{"formula": "Al4AsS3", "sg": "I4/mmm", "case": "+3.6% uniaxial strain along [001]", "xc": "r2SCAN", "mean transverse strain [%]": -0.861}